DFT results

When Cu on B's site in BN (F-43m) (charge -1, spin 1/2, about Cs symmetry) is calculated with PBEsol on HSE06 geometries, the total net spin on boron atoms is 0.04 electrons, the total net spin on copper atoms is 0.44 electrons and the total net spin on nitrogen atoms is 0.52 electrons.